Calculated properties

Crystal  System  Method  Remark  Q_Bader of C (ground state) [e]  Final-state Bader charge of C, including the core-hole charge [e]  Extra electrons in the adsorbate's Bader volumes with the core hole relative to the ground state (overestimate of charge transfer)
clean monoclinic HfO2(001) slab  C atom (bonded to 3 H and Al; C-Al 1.98 Å) of intact adsorbed AlMe3, adsorbate coverage of 0.95 per nm²  r2SCAN on r2SCAN+rVV10 geometries  the surface is metastable, as it has a lower form; at best metastable, as a reacted form is lower  -0.67  -1.36  0.12